Computed values

## Ag2Al2Te3S (C2)
r2SCAN+rVV10 results
net magnetic moment: 0.00 μB/atom

## BeAl2SbAsTe (P3m1), H_{i} defect
a hydrogen-like model (on r2SCAN+rVV10's band mass) results
remark: a hydrogen-like estimate
defect's acceptor level, above the valence-band top: 0.06 eV
defect's deepest level, from the nearer band edge: 0.06 eV

## LiFeO2 (P6_3mc)
HSE06 results
volume: 9.8 Å³/atom

## CaAu4ZnIn (I-4m2)
MS2 results
calculated band gap: 0.00 eV

## (0 1 1)-oriented Th2TiN3 surface (Immm)
r2SCAN results
work function: 3.10 eV

## MgB16N16 (R3m)
r2SCAN results
net magnetic moment: 0.00 μB/atom

## YZnAsO (R-3m)
r2SCAN results
net magnetic moment: 0.00 μB/atom

## (2 0 -1)-oriented CsW2ReTe3 surface (P2_1/m)
r2SCAN+rVV10 results
work function: 2.94 eV

## PbCu4Co6Mn2O16 (C2/m)
r2SCAN+U results
density: 6.07 g/cm³

## Ba8Hf6O19 (P4/nmm)
r2SCAN results
density: 7.63 g/cm³
energy above competing phases: 10 meV/atom
cohesive energy: 6.77 eV/atom
states at Fermi level: 0.02 per eV per atom

## NaBi2FeO6 (R3), (10-14) surface
r2SCAN+U+rVV10 results
remark: may be polar
surface energy: 0.93 J/m2

## Sc2Zr3N6 (C2/m)
r2SCAN results
net magnetic moment: 0.00 μB/atom